{"compound": "Zr₆In₂H (zirconium indium hydride)", "space_group": "Fm-3m", "method": "r²SCAN", "volume [Å³/atom]": 20}
{"compound": "FeIn₂SbO₇", "space_group": "Imma", "method": "r2SCAN+U", "gap slope with pressure [meV/GPa]": 8.4, "calculated gap slope with log volume [eV]": -1.57, "calculated least direct gap slope with log volume [eV]": -2.60, "log moment slope with log volume": 0.12, "hydrostatic bulk modulus [GPa]": 188}